Calculated properties

DFT-LDA predicts that perovskite (SrTiO₃)_8 containing 1 substitutional Ba at Sr positions (stress-free, space group P1, pseudocubic axes a ≤ b ≤ c, single domain at 0 K and fixed strain) (remark: the same calculation in r2SCAN+rVV10 missed its lab check; a very soft mode makes the permittivity uncertain along one axis; functionals disagree over twofold along one direction; functionals disagree on how polar it is; the cell is polar, so this may be a frozen ferroelectric's response; omits the quantum motion that keeps real SrTiO3 non-polar) has a lowest principal static dielectric constant of 970, a principal static dielectric constant ε_2 (ε_1 ≤ ε_2 ≤ ε_3) of 1300 and a static dielectric constant κ along the highest-permittivity principal axis of 1440.
DFT-LDA predicts that anatase TiO2 with 2 Sc for Ti and 1 O vacancy in 8 formula units (lowest arrangement found, stress-free, space group P1, the ideal anatase cell's axes a ≤ b, single domain at 0 K and fixed strain) (remark: the same calculation in r2SCAN+rVV10 missed its lab check; the anatase cell is probably only metastable; the anatase cell is partly reconstructed) has a lowest principal static dielectric constant of 14.9, a principal static dielectric constant ε_2 (ε_1 ≤ ε_2 ≤ ε_3) of 18.4 and a static dielectric constant κ along the highest-permittivity principal axis of 24.8.
DFT-LDA predicts that TiO₂ with a rutile-type crystal structure ((101) film strained 50% of the way to the lattice of RhO2, space group P21/c, the ideal rutile cell's axes, single domain at 0 K and fixed strain) (remark: the same calculation in r2SCAN+rVV10 missed its lab check; functionals disagree over twofold along one direction; undoped rutile TiO2 comes out much too soft) has a lowest principal static dielectric constant of 152, a principal static dielectric constant ε_2 (ε_1 ≤ ε_2 ≤ ε_3) of 181 and a static dielectric constant κ along the highest-permittivity principal axis of 273.
r2SCAN+rVV10 with PBEsol's Born charges and ε∞ gives BaZrO₃ crystallized in a perovskite lattice ((110) film at +2% biaxial strain, space group Ibam, pseudocubic axes a ≤ b, single domain at 0 K and fixed strain) (remark: not checked against measurements) a lowest principal static dielectric constant of 45.2, a principal static dielectric constant ε_2 (ε_1 ≤ ε_2 ≤ ε_3) of 63.0 and a static dielectric constant κ along the highest-permittivity principal axis of 89.0.